We ran r2SCAN on a crystal of GaN grown at anion share 1 and a temperature of 850 °C, with magnesium doping of 10^15.8 per cm³ and found that its Fermi energy at room temperature is 0.259 eV and its acceptor level measured from the valence-band edge is 0.218 eV.